First-principles data

formula, symmetry, case, expt., method, result
intermetallic Ta4Ru, I4/m, "(1 0 0) surface, 3.6 Å thick film", -, HSE06, work function 4.05 eV
calcite-type FeBO3, -, -, "ordered moment 4.7 μB (for Fe, 77 K)", r²SCAN+rVV10, largest spin moment on one atom 3.932 μB